crystal, symmetry, system, functional, remark, result
monoclinic Au₃Pd₂Sn₂(100) surface, C2/m, 4.6 Å thick film, r2SCAN, -, WF 4.48 eV
trigonal ordered Ta₁.₇₅Nb₀.₂₅N, P3m1, "C_{N} (site 4 of 4), 1-in-16 replacement", r2SCAN, -, "cell length a 3.087 Å; c-axis length 19.52 Å; ⟨dNN⟩ (dopant site, 6-fold coordination) 2.167 Å; relative change in volume per atom 0.187 %"
tetragonal N₅Ti₂VZr₂, I4mm, "Va_{N}⁰ (next to 2 Ti and 4 Zr), 50-atom cell, chemical potentials of the pure elements", r2SCAN+D3(BJ)-ATM, -, defect formation energy 3.08 eV
IrRhZnSi, F-43m, "(110) surface, 10.4 Å film", optB86b-vdW, doubtful: it includes the strain energy of another functional's geometry, surface energy σ 1.45 J/m2
honeycomb IrLi₂O₃, -, -, SevenNet-l3i5 (machine-learned potential), -, enthalpy of formation -1.37 eV/atom
hexagonal Al₃CuLa₃Si₂, P-62m, -, LDA, -, electronic DOS in a window of about ±0.4 eV centered on the Fermi energy 0.460 states/eV per atom
orthorhombic ordered SnS₀.₅Se₀.₅, Pmc2₁, "two-dimensional (2D) nanosheet, number of layers: 3", rev-vdW-DF2, doubtful, electron affinity χ 3.89 eV
Ca3Pd2Ag, P4/mmm, "neutral Ag vacancy, 24-atom cell", r2SCAN, -, average outward movement of the atoms coordinating the defect site -0.003 Å; maximum atomic displacement in the host lattice 0.028 Å
trigonal HfN₆TiZr₄, P3m1, "Mo_{Zr} (site 1 of 4), 1-in-16 replacement", PET-OMAD-S (machine-learned potential), -, substitutional energy 3.39 eV
orthorhombic Al₄CuRh₃, Pmmm, "Al_{Cu}⁰, cell size N_atoms = 32", SCAN+rVV10, -, electronic DOS in a window of about ±0.4 eV centered on the Fermi energy 0.296 states/eV per atom
chalcopyrite CuInSe₂, I-42d, "Na_{In}, 1-in-8 replacement", PET-MAD-S 1.6 (machine-learned potential), -, substitutional energy 0.17 eV
RuO2, Pa-3, "Si substituting for O, 12.5% Si", PBEsol, -, electronic DOS in a window of about ±0.4 eV centered on the Fermi energy 0.773 states/eV per atom
orthorhombic C₂WY, Pnma, -, r2SCAN+SOC, -, electronic DOS in a window of about ±0.4 eV centered on the Fermi energy 0.305 states/eV per atom
trigonal S₇TeVW₃, P3m1, -, rVV10, -, electronic DOS in a window of about ±0.4 eV centered on the Fermi energy 0.185 states/eV per atom; spin polarization near EF -27.80 %; largest local spin magnetic moment μ_spin 0.656 Bohr magnetons
tetragonal Ag₄Br₄SSr₄Te₃, I4mm, -, HSE06, -, theoretical energy band gap 1.77 eV
rhombohedral CdCl₂, R-3m, "two-dimensional (2D) nanosheet, number of layers: 2", rev-vdW-DF2, -, electron affinity χ 4.51 eV
tetragonal ordered Mg₀.₂Cd₀.₈S₀.₆Te₀.₄(100) surface, I-4m2, 6.5 Å thick film, AM05, doubtful: it includes the strain energy of another functional's geometry, surface energy σ 0.36 J/m2
TaNb2Si2, P4/mbm, "(100) surface, 13.4 Å film", PBEsol, -, electronic DOS in a window of about ±0.2 eV centered on the Fermi energy 0.580 states/eV per atom
RuIr2Co, P4/mmm, "(110) surface, 7.5 Å film", r2SCAN, doubtful, surface energy σ 3.01 J/m2
TiNb5Co6, Immm, -, PBEsol, -, theoretical energy band gap 0.00 eV
orthorhombic CdCu₂Mg₂PtY₃, Amm2, -, r2SCAN, -, mean interatomic distance between cadmium and its 12 nearest neighbouring atoms 3.107 Å
trigonal As₂O₆Pd, P-31m, -, PBEsol, -, electronic DOS in a window of about ±0.2 eV centered on the Fermi energy 0.439 states/eV per atom
monoclinic CdHg₄S₆Zn, Cm, -, PBEsol, -, Hill shear modulus 18.11 GPa; isotropic Young's modulus in the Voigt–Reuss–Hill (VRH) scheme 49.57 GPa; νH 0.369; longitudinal wave velocity of the polycrystalline aggregate 3.595 km s⁻¹; shear sound speed (polycrystalline) 1.639 km s⁻¹; Debye temperature ΘD from the average sound velocity 190.5 K
MgPb4Se5, C2/m, "neutral Se vacancy (site 3 of 3), 30-atom cell", r2SCAN0, doubtful, theoretical largest spacing between adjacent energy levels near the Fermi level 1.026 eV